Simulation summary

compound; symmetry; case; functional; remark; result
Ni6Zn2Ge; -; (10-10) film, about 12 Å thick (on the ordered crystal's own axes); AM05; -; WF 4.59 eV
LaScO2Se; No. 63; -; HSE06; -; average volume per atom 18.0 Å³ per atom
Sn6GeSi9; Cm; neutral Sn vacancy (site 1 of 6), 48-atom cell, from the pure elements; LDA; doubtful: it includes the strain energy of another functional's geometry; energy of formation 2.91 eV
ordered Mg0.5Cd0.5Te; No. 122; -; r2SCAN; -; average volume per atom 34.5 Å³ per atom
BaCaNi4Ge2; P-6m2; Pt substituting for Ni (6-fold site), 1 in 16; HSE06; -; mean density of states in a window of roughly ±0.4 eV centred on EF 0.436 states/eV per atom
Cu3FeSe4; No. 215; neutral selenium-site vacancy, supercell size: 32 atoms; r2SCAN; -; "mean density of states in a window of roughly ±0.4 eV centred on EF 0.461 states/eV per atom; spin polarization near the Fermi level 60.37 %; total spin magnetic moment of the cell 12.02 Bohr magnetons; largest single-site spin moment (m_max) 3.154 Bohr magnetons"
InAl3N2As2(11-20) slab; No. 156; slab thickness = 7.3 Å; PBEsol; -; electron affinity χ 4.48 eV
CaInAlS4; No. 63; neutral hydrogen at an interstitial site, supercell size: 28 atoms; HSE06; -; "theoretical widest band gap in the vicinity of the Fermi level 1.650 eV; theoretical energy separation between the highest filled and lowest empty states 0.000 eV"
Nb4W3Mo2; P-3m1; (10-10) surface, 3.9 Å film; r2SCAN+SOC; -; theoretical band gap 0.00 eV
Au3CuSn3; No. 148; -; HSE06; -; theoretical band gap 0.00 eV
Ni6Sn4InBi; No. 38; -; r2SCAN; -; mean density of states in a window of roughly ±0.4 eV centred on EF 0.493 states/eV per atom
Ta2TiC3; No. 47; neutral tantalum on the titanium site, pure-element reservoirs, 48-atom supercell; HSE06; doubtful: it includes the strain energy of another functional's geometry; energy of formation 0.74 eV
ordered In0.5Al0.5Se; No. 140; chlorine-for-selenium substitution, 1 of 16 replaced; HSE06; doubtful: it includes the strain energy of another functional's geometry; ΔE_sub -0.37 eV
NbSn3S8; No. 10; 2D slab, 1 layer thick; HSEsol; -; WF 5.84 eV
ScCu5; No. 216; -; PBEsol; -; mean density of states in a window of roughly ±0.4 eV centred on EF 0.533 states/eV per atom
NbPdGe; No. 62; -; r2SCAN+SOC; -; mean density of states in a window of roughly ±0.4 eV centred on EF 0.543 states/eV per atom
Y2Ni2Se; R-3m; -; PBEsol+DMFT; -; "maximum long-time d-shell magnetic moment in the paramagnetic phase 0.101 Bohr magnetons; largest instantaneous d-shell magnetic moment 1.006 Bohr magnetons; ratio of the quasiparticle effective mass to the band mass 1.299"
LaRuSn3; I4mm; (100) surface, 7.1 Å film; LDA; doubtful: it includes the strain energy of another functional's geometry; specific surface energy 1.16 J/m²
Ta2Nb3C2N3; P3m1; -; r2SCAN-L; -; mean density of states in a window of roughly ±0.4 eV centred on EF 0.461 states/eV per atom
Cu3Zn; No. 194; -; AM05; -; mean density of states in a window of roughly ±0.2 eV centred on EF 0.263 states/eV per atom
CoS2O6F2; No. 147; -; HISS; -; theoretical band gap 6.47 eV
ordered BaIn2.5Ga1.5; No. 21; aluminum-for-indium substitution (site 2 of 4), 1 of 15 replaced; vdW-DF2; -; mean density of states in a window of roughly ±0.4 eV centred on EF 0.321 states/eV per atom
BiCrS3; No. 2; tin-for-bismuth substitution, 1 of 6 replaced; r2SCAN+rVV10; -; "a-axis length 3.669 angstrom; lattice constant b 6.613 angstrom; cell parameter along the c axis 8.921 angstrom; mean dopant–neighbour distance over the 3 closest atoms 2.549 angstrom; volume change per atom -1.203 %"
Pd3S; No. 63; molybdenum-for-palladium substitution (10-fold site), 1 of 24 replaced; PET-OMAD-S (machine-learned potential); -; ΔE_sub 0.40 eV